compound	space group	case	theory	remark	result
monoclinic Cd2Zn8Se3STe6	Pm	-	DFT (r2SCAN)	-	density ρ 5.475 g/cm3; average distance from each atom to its closest neighbor 2.538 Å; cell parameter a 7.334 Å; b-axis length 4.233 Å; length of lattice vector c 17.58 Å; β angle of the conventional unit cell 97.99 °
cubic W3Au	Pm-3n	-1.6% strain applied along the [111] axis	AM05	doubtful	mean density of states in a window of roughly ±0.2 eV centred on E_F 0.606 states/eV per atom; elastic strain energy 1.532 meV atom⁻¹
trigonal Fe5Sn	P-3m1	-4.5% biaxial strain parallel to (0001), zero out-of-plane strain	DFT (r2SCAN)	-	total magnetic moment per atom 2.07 μ_B/atom
tetragonal Cu5Al4	I4/mmm	-1% strain applied along the [100] axis	DFT (r2SCAN)	-	mean density of states in a window of roughly ±0.2 eV centred on E_F 0.295 states/eV per atom; elastic strain energy 0.391 meV atom⁻¹; σ_uniaxial (tensile > 0) -1.132 GPa
rhombohedral NaScS2	R-3m	+1.5% strain applied along the [11-20] axis	DFT (PBEsol)	-	elastic strain energy 1.307 meV atom⁻¹; σ_uniaxial (tensile > 0) 1.523 GPa
tetragonal NaLiRaSnS4	I-4	constrained to the NaLiRaSnSe4 lattice	M06-2X	-	onset of the high-absorption region (α ≥ 10/μm) 5.753 eV; reflectance R at λ = 589 nm 9.815 %; real part of the complex refractive index at 589 nm 1.912; 589 nm extinction coefficient 0.000; real part of the complex refractive index at 193 nm 2.150; 193 nm extinction coefficient 0.927
rhombohedral SnGe6Se3Te4	R3m	(0001) biaxial strain, ε = +1.5%	r2SCAN+rVV10	-	ε_⊥ (normal to the (0001) plane) -1.761 %
CoN	F-43m	+1% biaxial strain in the (110) plane	DFT (r2SCAN)	-	mean density of states in a window of roughly ±0.2 eV centred on E_F 0.722 states/eV per atom; mean magnitude of the group velocity on the Fermi surface 4.961 10⁵ m/s; elastic strain energy 1.524 meV atom⁻¹; avg. in-plane stress (+ = tension) 2.809 GPa